Within r2SCAN, a neutral Zn vacancy (site 1 of 2) in Cs2S4Zn3 (Ibam, No. 72) (36 atoms/cell) is found to have an average outward displacement of the defect's nearest neighbors of -0.006 Å and a largest displacement magnitude among host-lattice atoms of 0.172 Å.